r2SCAN with a full core hole run on InGaZnO₄ in the amorphous phase, O atom (of a hydroxyl; neighbours Zn at 1.93 Å (which has 4 O), In at 2.13 Å (6 O), Zn at 2.17 Å (5 O); H at 0.979 Å; 0.98 Å from the defect) at interstitial H (charge +1; as a hydroxyl; nearest metals Zn at 2.2 Å, Zn at 2.4 Å, In at 2.5 Å, Ga at 2.7 Å and Ga at 2.8 Å), broadening width 1 eV, energies corrected to reproduce the experimental peak in ZnO (remark: such values missed their lab check; a learned potential made the glass) finished: onset energy of the oxygen K-edge NEXAFS spectrum at the 0.25 Mb level = 533.92 eV, O K-edge XAS intensity-weighted average energy (IWAE, 528–548 eV) = 539.61 eV, energy of the sole O K-edge XANES peak = 538.9 eV